DFT results

Compound, Symmetry, Functional, Absorption cross section per unit volume of a small sphere in water from 400 to 700 nm [μm²/μm³], Absorption cross section per unit volume of a small sphere in water from 700 to 1350 nm [μm²/μm³]
yttrium nickel ruthenium boride (YNiRu₂B), P4/mmm, r2SCAN meta-GGA, 13, 5.3
MgCu₄ZnAl₂ intermetallic, P4/mmm, r2SCAN meta-GGA, 10, 6.3
Sc₂ZnAl₃ intermetallic, P6₃/mmc, r2SCAN meta-GGA, 14, 5.7
Mg₄Pd₂In₃ intermetallic, C2/m, r2SCAN meta-GGA, 15, 4.0
MgAl3Ge3, R-3, r2SCAN meta-GGA, 5.6, 7.1
YCuSn, P63/mmc, r2SCAN meta-GGA, 20, 4.4
ZrPd₄Au₃ intermetallic, I4/mmm, r2SCAN meta-GGA, 12, 4.0
ScCu4Sn, F-43m, r2SCAN meta-GGA, 14, 1.8